| compound | space group | functional | density of states within about 0.2 eV of the Fermi energy [states/eV per atom] |
|---|---|---|---|
| Pd4S | P-421c | HSE06 hybrid DFT | 0.362 |
| ZnAs | P-1 | r2SCAN meta-GGA | 0.046 |